Calculated properties

Crystal & Case & Functional & Remark & Result \\
\hline
amorphous InGaZnO4 with an O vacancy, quenched at a rate of 3 K/ps & 168-atom supercell, sample 7 & HISS & a learned potential made the glass; not checked against measurements & energy separation EC − ET for the +2/0 transition between the lowest-energy sites of the two charge states 0.35 eV \\
α-cristobalite SiO2(101) with 4.9 single silanols per nm² & reaction O-H* + Ta(NMe2)5 → O-Ta(NMe2)4* + HNMe2 (first ligand exchange), 1.63 nm² cell & rev-vdW-DF2//r²SCAN+rVV10 & r2SCAN+rVV10 missed its lab check on barriers; a lower path may exist; the saddle may be that of another motion & Ea from an intermediate 0.26 eV; ETS relative to separated reactants -0.73 eV; reverse activation barrier measured from the adsorbed final state 0.90 eV; overall activation energy, largest rise from any state to a later one, with desorption included 0.62 eV \\